First-principles data

We ran binary-encounter-Bethe (BEB) theory on Hartree-Fock orbitals with an ωB97M-V threshold on gaseous ZrCl3(NiPr2) (name: trichloro(diisopropylamido)zirconium) (remark: not checked against measurements) and found that its Maxwellian electron-impact ionization rate coefficient at T_e = 2 eV is 4.6e-16 m³/s, its Maxwellian electron-impact ionization rate coefficient at T_e = 3 eV is 4.3e-15 m³/s, its Maxwellian electron-impact ionization rate coefficient at T_e = 5 eV is 3.3e-14 m³/s and its Maxwellian electron-impact ionization rate coefficient at T_e = 10 eV is 1.9e-13 m³/s.